First-principles data

| Formula | System | Method | Remark | Result |
|---|---|---|---|---|
| alpha-cristobalite SiO2 (101) surface, single silanol coverage 4.9 /nm² | reaction O-InMe2* + O3 → O-InMe(CH2-OOOH)* (oxidant's insertion; following O-H* + InMe3 → O-InMe2* + CH4; the grafted In is bonded to one O and one OH of the surface), cell cross-section 1.63 nm² parallel to the surface | r²SCAN+rVV10 | an electron probably moves on adsorption; the surface has already gained unpaired spins | zero-point vibrational energy (ZPVE) correction to the barrier height, measured from the adsorbed state -0.19 eV; ZPE contribution to the adsorption energy of the precursor state before reaction 0.05 eV |
| reduced-density amorphous InGaZnO4 (ρ = 4.75 g cm⁻³) | H atom (of a hydroxyl; nearest O at 0.982 and 1.80 Å; its O has Ga at 1.96 Å (which has 4 O), In at 2.20 Å (6 O), In at 2.49 Å (6 O)) at interstitial H (charge +1; as a hydroxyl; nearest metals Zn at 2.4 Å, Ga at 2.5 Å, Ga at 2.6 Å, In at 2.8 Å and In at 3.0 Å) | r2SCAN | such values missed their lab check, which had only other elements; a learned potential made the glass; includes a lasting rearrangement of the glass | ²H quadrupolar coupling constant (C_Q) 0.236 MHz; asymmetry ηQ of the quadrupole coupling tensor 0.06 |
| amorphous HfO2 with 6.7×10¹⁴ OH/cm² | reaction O-H* + HfCp2Me2 → O-Hf(C5H5)Me2* + CpH (HfCp2Me2 = bis(cyclopentadienyl)dimethylhafnium) at a full inhibitor layer of acetic acid (bound by AcOH + OH* → C2H3O2* + H2O; 6.7 per nm²), less one molecule per cell,, at a gas pressure of 10 Pa, in a 1.19 nm² simulation cell | transition-state theory on rev-vdW-DF2//r²SCAN+rVV10 | not checked against measurements; a surface atom is drawn up, over an unknown barrier; from a constrained structure, not a true saddle; one patch of a glass that a learned potential made; with estimated vibrations | log10 of the first-order rate constant for reaction of the adsorbed species, in s⁻¹, at 250 °C -12.6 |